Simulation summary

When K5RbAu2Br4 (space group C2) is calculated with MACE-MPA-0 (machine-learned potential), the Hill shear modulus is 6.65 GPa, the polycrystalline Young's modulus (Hill) is 17.20 GPa, the highest zone-center phonon frequency of the computed cell is 123.3 cm⁻¹, the ΔE_mix vs. Immm Rb3AuBr2 and Immm K3AuBr2 is 1.181 meV/atom, the polycrystalline Poisson's ratio ν (Hill average) is 0.293 and the polycrystalline longitudinal elastic wave velocity vl is 2.524 km s⁻¹.
When a neutral Cd antisite on the Mg site (next to 1 S and 3 Te) in Mg2Cd3S4Te (space group R3m) (40-atom host supercell) is calculated with HSE06 hybrid DFT, the calculated widest DOS gap near the Fermi level EF is 1.107 eV and the calculated energy of the lowest unoccupied state relative to the highest occupied state is 1.107 eV.